[optB88-vdW//rev-vdW-DF2] reaction Me-amd* → CH3CNCH3* + CH3N* on Ni/Si-terminated NiSi(111), Me-amd: N,N'-dimethylacetamidinate (remark: the same calculation in rev-vdW-DF2 missed its lab check): reaction barrier measured from the adsorbed reactant = 0.48 eV
[rev-vdW-DF2] dissociation of adsorbed CH3CH(CH3)OH into adsorbed CH3C(CH3)OH and H on Cu(111) (remark: this method missed its lab check; the saddle is mainly another motion than the bond's breaking): reaction barrier measured from the adsorbed reactant = 1.33 eV, energy of the activated complex relative to the reactant in the gas phase = 0.79 eV
[rev-vdW-DF2] reaction IrCp(CO)* → Ir(CO)* + (Cp)* on Si-terminated IrSi(011) (axes b < a < c) (remark: this method missed its lab check): reaction barrier measured from the adsorbed reactant = 0.36 eV
[optB88-vdW//rev-vdW-DF2] bond scission in C2H5* forming C2H4* + H* on Al-terminated θ-CuAl2(001) after preadsorption of 10.9 O atoms nm⁻², in-plane cell area 1.46 nm² (remark: the same calculation in rev-vdW-DF2 missed its lab check on clean surfaces' barriers; the surface itself rearranges; an adsorbed state may be short-lived; the layer has a lower arrangement that the search missed; may include a further rebuilding of the surface): reaction barrier measured from the adsorbed reactant = 1.35 eV
[rev-vdW-DF2] dissociation of adsorbed AlHBr2 into adsorbed AlHBr and Br on Mo(110) (remark: this method missed its lab check; the saddle is mainly another motion than the bond's breaking): reaction barrier measured from the adsorbed reactant = 0.03 eV, energy of the activated complex relative to the reactant in the gas phase = -2.89 eV
[RPBE//rev-vdW-DF2] CH3NCH* dissociation into CH3NC* and H* on the Si-terminated C49-TiSi2(021) surface (a < c < b): reaction barrier measured from the adsorbed reactant = 0.96 eV
[optB88-vdW//rev-vdW-DF2] the reaction Mo((CH3)3CN)2(N(CH3)2)* → Mo((CH3)3CN)(N(CH3)2)* + (CH3)3CN* on Si-terminated tetragonal MoSi2(112) (remark: the same calculation in rev-vdW-DF2 missed its lab check; a lower path, on which other bonds change too, may exist): reaction barrier measured from the adsorbed reactant = 1.09 eV
[RPBE//rev-vdW-DF2] elementary step CCCC* → 2C2* on NiAl(110) (Al/Ni-terminated): reaction barrier measured from the adsorbed reactant = 0.80 eV
[rev-vdW-DF2] IrH(CO)3* dissociation into IrH(CO)2* and CO* on Ir(111) (remark: this method missed its lab check): reaction barrier measured from the adsorbed reactant = 0.02 eV
[RPBE//rev-vdW-DF2] the reaction Mo(NH2)F2* → Mo(NH)F2* + H* on Mo/N-terminated β-Mo2N(001): reaction barrier measured from the adsorbed reactant = 1.14 eV
[rev-vdW-DF2] the reaction MoO(OH)Cl2* → MoO2Cl2* + H* on Si-terminated Mo3Si(110) (remark: this method missed its lab check): reaction barrier measured from the adsorbed reactant = 1.16 eV
[r2SCAN+rVV10//rev-vdW-DF2] reaction Ti(N(CH3)2)2(NH2)(Cp)* → Ti(N(CH3)2)2Cp(NH)* + H* on N/Ti-terminated TiN(100) (remark: the same calculation in rev-vdW-DF2 missed its lab check): reaction barrier measured from the adsorbed reactant = 1.18 eV
[optB88-vdW//rev-vdW-DF2] cyclo[C(CCH)CCHCHCHCH]* → cyclo[CCCHCHCHCH]* + CHC* on the Ru(10-15) surface (remark: the same calculation in rev-vdW-DF2 missed its lab check): reaction barrier measured from the adsorbed reactant = 1.33 eV
[optB88-vdW//rev-vdW-DF2] loss of one H atom from adsorbed NH3 to the Rh(111) surface, leaving NH2* and H*, at a chlorine precoverage of 7.0 atoms per nm², in-plane cell area 1.01 nm² (remark: the same calculation in rev-vdW-DF2 missed its lab check on clean surfaces' barriers): reaction barrier measured from the adsorbed reactant = 1.97 eV, Ea of the reverse step, with the products adsorbed apart as the reference = 0.90 eV, energy of the activated complex relative to the reactant in the gas phase = 0.77 eV, change in transition-state energy from the clean surface, with both energies relative to the gas = 0.47 eV
[rev-vdW-DF2] reaction Al(CH3)3* → Al(CH3)2* + CH3* on Al-terminated RuAl(100) precovered with 2.8 CH3 per nm², in-plane cell area 1.07 nm² (remark: this method missed its lab check on clean surfaces' barriers): reaction barrier measured from the adsorbed reactant = 0.99 eV, energy of the activated complex relative to the reactant in the gas phase = -0.60 eV, change in transition-state energy from the clean surface, with both energies relative to the gas = -0.06 eV
[r2SCAN+rVV10//rev-vdW-DF2] breakup of surface-bound CHNH into an adsorbed HCN fragment and one hydrogen adatom on the scandium/silicon-terminated (010) face of ScSi (c the shortest axis, b the longest) (remark: the same calculation in rev-vdW-DF2 missed its lab check): reaction barrier measured from the adsorbed reactant = 1.61 eV
[rev-vdW-DF2] CH3NCH2_ads → CH3NCH_ads + H_ads on silicon-terminated CoSi2(111) (remark: this method missed its lab check): reaction barrier measured from the adsorbed reactant = 0.78 eV, energy of the activated complex relative to the reactant in the gas phase = -0.72 eV
[r2SCAN+rVV10//rev-vdW-DF2] elementary step Al(CH3)3Cl* → Al(CH3)2Cl* + CH3* on IrAl(110) with mixed Al/Ir termination (remark: the same calculation in rev-vdW-DF2 missed its lab check): reaction barrier measured from the adsorbed reactant = 0.10 eV
[r2SCAN+rVV10//rev-vdW-DF2] the reaction Hf(N(CH3)2)2(NH2)* → Hf(N(CH3)2)2* + NH2* on Hf/N-terminated HfN(100) (remark: the same calculation in rev-vdW-DF2 missed its lab check; the program warned about an electronic state): reaction barrier measured from the adsorbed reactant = 0.89 eV
[rev-vdW-DF2] surface reaction SiH3CH3* → SiH2CH3* + H* on the Si-terminated PtSi(011) surface (axes b < a < c) (remark: this method missed its lab check): reaction barrier measured from the adsorbed reactant = 0.35 eV, energy of the activated complex relative to the reactant in the gas phase = 0.04 eV
[r2SCAN+rVV10//rev-vdW-DF2] Al(CH3)Br_ads → Al(CH3)_ads + Br_ads on aluminum-terminated Al3Ta(110) (remark: the same calculation in rev-vdW-DF2 missed its lab check; the saddle has no imaginary mode on a rigid slab; the top lies below the separated reactants or products): reaction barrier measured from the adsorbed reactant = 0.39 eV
[optB88-vdW//rev-vdW-DF2] dissociation of SiI3OC(CH3)(CHC(CH3)(O))* into acac* and SiI3* on Si-terminated RhSi(011) (MnP structure, b < a < c setting), acac: acetylacetonate (remark: the same calculation in rev-vdW-DF2 missed its lab check; a lower, chelated state may have been missed; only an estimate, as no saddle converged; a reactant or product has no intact minimum; further bonds break past the saddle): reaction barrier measured from the adsorbed reactant = 0.55 eV
[r2SCAN+rVV10//rev-vdW-DF2] reaction NbCp(CO)4* → NbCp(CO)3* + CO* on Si-terminated NbSi2(10-12) (remark: the same calculation in rev-vdW-DF2 missed its lab check): reaction barrier measured from the adsorbed reactant = 0.41 eV, energy of the activated complex relative to the reactant in the gas phase = -1.33 eV
[rev-vdW-DF2] reaction Co(acac)* → Co(CH3C(O)CHC(CH2)O)* + H* on Co/Si-terminated CoSi(100), acac: acetylacetonate (remark: this method missed its lab check): reaction barrier measured from the adsorbed reactant = 0.84 eV
[r2SCAN+rVV10//rev-vdW-DF2] surface decomposition of CHCHCHCHCC* to CCHCHCHCC* + H* on the Si termination of tetragonal-phase WSi2(112) (remark: the same calculation in rev-vdW-DF2 missed its lab check; the surface itself rearranges): reaction barrier measured from the adsorbed reactant = 1.27 eV